- tetragonal Ba3Sn4Bi in #140: r2SCAN meta-GGA compression modulus 30 GPa
- triclinic C5H6Br2S5 in #2: r2SCAN+rVV10 compression modulus 10 GPa
- tetragonal Ba2Ca2Sb2O in #139: r2SCAN+rVV10 compression modulus 45 GPa
- PN2H in P212121: r2SCAN meta-GGA compression modulus 67 GPa
- monoclinic yttrium pyrosilicate (Y2Si2O7) in #11: r2SCAN meta-GGA compression modulus 126 GPa [experiment: Y2Si2O7 (γ, P21/c): bulk modulus 112 GPa (ceramic)]
- rhombohedral Sc4Ir2Pd in #166: r2SCAN meta-GGA compression modulus 128 GPa
- hexagonal Dy3FeGaS7 in #173: r2SCAN meta-GGA compression modulus 68 GPa
- rhombohedral CH6F6N3P in #166: r2SCAN+rVV10 compression modulus 22 GPa
- rhombohedral Ru2Rh4Pd in #166: r2SCAN meta-GGA compression modulus 276 GPa
- triclinic Sc3TiO6 in #2: r2SCAN+U compression modulus 185 GPa
- monoclinic La2(CN2)3 in #12: r2SCAN meta-GGA compression modulus 89 GPa
- trigonal La2Rh3PdIn2 in #156: r2SCAN meta-GGA compression modulus 79 GPa
- orthorhombic MgAu6In in #38: r2SCAN meta-GGA compression modulus 129 GPa
- monoclinic cesium dihydrogen phosphate (CsH2PO4) in #4: r2SCAN meta-GGA compression modulus 23 GPa
- tetragonal Y3Ru2In in #123: r2SCAN meta-GGA compression modulus 91 GPa
- MgPd6Sb2 in C2/m: r2SCAN meta-GGA compression modulus 135 GPa